Computed values

Fr2Rb2CuAg3Te4 (space group Cm) by HSE06 → mean atomic volume 36.4 Å3/atom